Simulation summary

In4P3Sb [Amm2]; LDA; mean atomic volume: 27.0 Å3/atom
In5GaP2Sb4 [Cm], (001)-plane biaxial strain: -2%; PBE; mean atomic volume: 31.0 Å3/atom